DFT results

## α-quartz SiO2(10-10) with 7.6 vicinal silanols per nm², etch step (*O)3SiF + HF(g) → (*O)2SiF2 + *OH (HF breaking the Si-O back bond, with a neighbouring group of the surface as the proton's relay), 1.31 nm² cell
transition-state theory on RPBE//r²SCAN+rVV10 results
remark: r2SCAN+rVV10 missed its lab check on barriers
log10 of the rate of crossing the barrier in s⁻¹ (from the gas at 1 Torr, per free site, 25 °C): -31.9
log10 of the rate of crossing the barrier in s⁻¹ (from the gas at 1 Torr, per free site, 250 °C): -17.4
log10 of the rate of crossing the barrier in s⁻¹ (from the gas at 1 Torr, per free site, 600 °C): -9.7
log10 of the rate constant of crossing the barrier in s⁻¹ (from the adsorbed state, 25 °C): -25.8
log10 of the rate constant of crossing the barrier in s⁻¹ (from the adsorbed state, 250 °C): -9.6